First-principles data

monoclinic HfO2, V_O–In_Hf pair, charge 0, spin 1/2, on the O site with 3 Hf at a mean 2.08 Å, about C1 symmetry, nucleus: Hf with 6 O at 1.99 to 2.22 Å, 3.26 Å from the atom with the most spin; HSE06 (remark: this charge is never the stable one; the isotropic part lacks core polarization); principal ¹⁷⁷Hf hyperfine value (smallest in size): 50.7 MHz; principal ¹⁷⁷Hf hyperfine value (middle in size): 51.3 MHz; principal ¹⁷⁷Hf hyperfine value (largest in size): 67.1 MHz